| Crystal | Symmetry | lab value | Method | Result |
|---|---|---|---|---|
| Ba2Cu5F14 | C2/c | - | r²SCAN | hole effective mass along the b axis 14 m₀ |
| α-germanium nitride | - | bulk modulus 178 GPa (α) | r²SCAN | K_0 186 GPa |
| C5H6Cl2HgI2N2 | P-1, No. 2 | - | r²SCAN+rVV10 | valence-band separation E_v1 − E_v2 0.03 eV |
| MoNi4Rh | F-43m, No. 216 | - | r²SCAN | average spin moment m_s per Ni site including the moments it induces 0.41 μ_B |